First-principles data

According to r²SCAN, hydrogen at the nitrogen position (H_{N}) in β-silicon nitride (threefold-axis N (2c) replaced by H, charge-neutral, relaxed away from the ideal substitutional position) has a displacement of H from the lattice site of 0.69 Å. According to r²SCAN, hydrogen at the phosphorus position (H_{P}) in ZB indium phosphide (charge state +2, H relaxed off-center) has a displacement of H from the lattice site of 0.92 Å.